Computed values

With ωB97M-V/SMD//B3LYP-D4 with no outer waters, we obtain for [MoO2(C3H2O4)(OH)(H2O)]− in water (distorted octahedral, singlet, ligand bound by 2 carboxyl O; ligand, in any protonation state: malonate) a min. WBI, Mo–O(ligand carboxyl) of 0.32, a Mo–O(ligand carboxyl) Wiberg bond order (max.) of 0.48, a min. WBI(Mo=O) of 1.72, a Mo–O(oxo) Wiberg bond order (max.) of 1.73, a Mo–OH Wiberg bond index of 0.78 and a Wiberg bond order between Mo and coordinated water of 0.15.
Calculations on aqueous [MoO2(C2O4)(OH)(H2O)]⁻ (distorted octahedral, singlet, ligand bound by 2 carboxyl O; ligand, in any protonation state: oxalate) with ωB97M-V/SMD//B3LYP-D4 with no outer waters yield a min. WBI, Mo–O(ligand carboxyl) of 0.33, a Mo–O(ligand carboxyl) Wiberg bond order (max.) of 0.45, a min. WBI(Mo=O) of 1.72, a Mo–O(oxo) Wiberg bond order (max.) of 1.75, a Mo–OH Wiberg bond index of 0.79 and a Wiberg bond order between Mo and coordinated water of 0.15.